Calculated properties

formula & space group & case & method & remark & result & measured \\
\hline
cubic Xe(100) on monoclinic B4C(010) & - & - & r2SCAN+rVV10 with HSE06 band edges & - & Ev(film) - Ev(substrate) -2.08 eV; Ec(film) - Ec(substrate) 1.10 eV & - \\
I4/mmm In(110) on P21/c ZrO2(11-1) & - & - & r2SCAN+rVV10 with HSE06 band edges & this method failed a lab check: a barrier's change between two metals on one substrate & n-type SBH 1.26 eV; p-type SBH 3.94 eV & - \\
Cmcm BaPd(010) on Pnnm PtGe2(101) & - & - & r2SCAN+rVV10 & - & work of interfacial separation 1.79 J/m²; shortest interfacial contact distance 2.58 Å; work function of the film minus that of the substrate -2.59 eV & - \\
NaCl-type NdSb(100)/trirutile ZnSb2O6(100) interface & - & - & r2SCAN+rVV10 & this method failed a lab check: work of separation & work of interfacial separation 1.95 J/m² & - \\
P63/mmc Os(0001) on P42/nmc ZrO2(101) & - & - & r2SCAN+rVV10 with HSE06 band edges & this method failed a lab check: a barrier's change between two metals on one substrate & n-type SBH 2.07 eV; p-type SBH 3.62 eV & - \\
α-W(110)/fcc Pt(110) interface & - & - & r2SCAN+rVV10 & - & work of interfacial separation 5.90 J/m²; shortest interfacial contact distance 2.59 Å; work function of the film minus that of the substrate -0.536 eV & - \\
scandium zinc oxide Sc3ZnO & Pm-3m, #221 & - & DFT-r2SCAN & - & E_form -1.5 eV/atom & - \\
Fm-3m LaBi(100) on P42/mnm SnO2(100), fit 2 & - & - & r2SCAN+rVV10 & - & shortest interfacial contact distance 2.25 Å; interface dipole potential step ΔV -2.31 eV & - \\
BaNb4O11 & P6322 & (11-20) surface & DFT-r2SCAN & perhaps lowered by a distortion & specific surface energy 0.9 J/m² & - \\
cubic RbF(100) on monoclinic Te2O5(100) & - & - & r2SCAN+rVV10 with HSE06 band edges & - & Ev(film) - Ev(substrate) 1.50 eV; Ec(film) - Ec(substrate) 5.91 eV & - \\
hexagonal Ru(10-11)/cubic ZnS(110) interface & - & - & r2SCAN+rVV10 & this method failed a lab check: work of separation & work of interfacial separation 2.40 J/m² & - \\
Ta6Ni7 & R-3m & - & DFT-r2SCAN & - & net magnetization 0.0 μB/atom & - \\
orthorhombic GeAsSe(001) on tetragonal ZnP2(001) & - & - & r2SCAN+rVV10 with HSE06 band edges & - & Ev(film) - Ev(substrate) -0.662 eV; Ec(film) - Ec(substrate) -0.510 eV & - \\
orthorhombic YSi(010)/tetragonal ZnF2(110) interface, lattice match 3 & - & - & r2SCAN+rVV10 & - & shortest interfacial contact distance 2.23 Å; interface dipole potential step ΔV -2.14 eV & - \\
Ruddlesden-Popper Ca3Ti2O7(100) on orthorhombic Gd3NbO7(010) & - & - & r2SCAN+rVV10 with HSE06 band edges & 4f levels left out & Ev(film) - Ev(substrate) 0.0450 eV; Ec(film) - Ec(substrate) -0.182 eV & - \\
I4/mcm Ni2B(101) on Fm-3m CaO(100) & - & - & r2SCAN+rVV10 with HSE06 band edges & this method failed a lab check: a barrier's change between two metals on one substrate & n-type SBH 2.16 eV; p-type SBH 3.15 eV & - \\
Pm-3m FeCo(110) on P4/nmm SrHCl(001) & - & - & r2SCAN+rVV10 & this method failed a lab check: work of separation & work of interfacial separation 0.559 J/m² & - \\
vanadium copper boride V5CuB6 & Amm2, #38 & partner: MgO(001), face: (0 0 1) & DFT-r2SCAN & - & work of adhesion to the (001) face of MgO calculated with the r²SCAN meta-GGA 2.49 J/m²; r2SCAN adhesion-to-cohesion ratio on the (001) surface of MgO 0.44 & - \\
CaGe/Si(111) Schottky junction & - & - & DFT-r2SCAN & - & interface energy E_int 0.432 J/m² & - \\
cubic BaF2(111) on rhombohedral YOF(01-12), lattice match 2 & - & - & r2SCAN+rVV10 with HSE06 band edges & - & Ev(film) - Ev(substrate) -2.00 eV; Ec(film) - Ec(substrate) 0.176 eV & - \\
P63/mmc Pt2B(0001) on Fd-3m Si(111) & - & - & r2SCAN+rVV10 & this method failed a lab check: work of separation & work of interfacial separation 3.59 J/m² & - \\
δ-Ni2Si(001)/antifluorite Na2Te(110) interface & - & - & r2SCAN+rVV10 & this method failed a lab check: work of separation & work of interfacial separation 1.25 J/m² & - \\
Ga0.5In0.5As/In0.25Al0.75As0.875Sb0.125 heterojunction, pseudomorphic on In0.375Ga0.625As(001) & - & - & HSE06 + SOC & - & Ec(second layer) - Ec(first layer) 0.780 eV; Ev(first layer) - Ev(second layer) 0.253 eV; calculated Eg(first layer) 0.708 eV; calculated Eg(second layer) 1.74 eV & - \\
cubic ZrMo2(110)/perovskite CaSnO3(100) interface & - & - & r2SCAN+rVV10 & - & shortest interfacial contact distance 2.03 Å; interface dipole potential step ΔV 0.107 eV & - \\
vertical PtSSe/W0.5Mo0.5Te2 heterostructure of monolayers & - & - & r2SCAN+rVV10 with HSE06 band edges & - & Ec(top layer) - Ec(bottom layer) -0.239 eV & - \\
L21 Co2FeAl(100)/monoclinic Al2O3(100) interface & - & - & r2SCAN+rVV10 & this method failed a lab check: work of separation & work of interfacial separation 1.55 J/m² & - \\
tetragonal CrO2(110)/zinc-blende ZnTe(110) & - & - & r2SCAN+rVV10 with HSE06 band edges & this method failed a lab check: a barrier's change between two metals on one substrate & n-type SBH 2.10 eV; p-type SBH -0.0614 eV & - \\
pyrite-type CuS2(100)/tetragonal Ba2OTe(001) interface & - & - & r2SCAN+rVV10 & - & shortest interfacial contact distance 3.29 Å; interface dipole potential step ΔV 1.09 eV & - \\
Pt(001)/ZnO(10−10) (wurtzite type) interface & - & - & r2SCAN+rVV10 with HSE06 band edges & - & n-type SBH 0.702 eV & Pt on ZnO: Schottky barrier for electrons = 0.75 eV (300 K) \\
interface between a-SiO2 and GaN & - & - & dielectric-dependent PBE0 & a learned potential made the glass & calculated insulator bandgap Eg 9.83 eV & - \\
Ge2SiAs4 & I-4, #82 & - & DFT-HSE06 & - & calculated minimum vertical gap between the valence and conduction bands 0.77 eV & - \\
La3Ir on amorphous Al2O3 & - & - & DFT-r2SCAN & a learned potential made the glass; this method failed a lab check: effective work function on HfO₂ & effective work function 3.39 eV & - \\